Calculated properties

[r2SCAN] Hf6MnIn2 (P-62m, hexagonal): partial DOS of Hf 5d states at E_F per eV and Hf atom = 0.70, partial DOS of Mn 3d states at E_F per eV and Mn atom = 0.41, partial DOS of In 5s states at E_F per eV and In atom = 0.014, partial DOS of In 5p states at E_F per eV and In atom = 0.21
[r2SCAN] Ti6RhSn2 (P-62m, hexagonal): partial DOS of Ti 3d states at E_F per eV and Ti atom = 1.09, partial DOS of Rh 4d states at E_F per eV and Rh atom = 0.24, partial DOS of Sn 5s states at E_F per eV and Sn atom = 0.008, partial DOS of Sn 5p states at E_F per eV and Sn atom = 0.12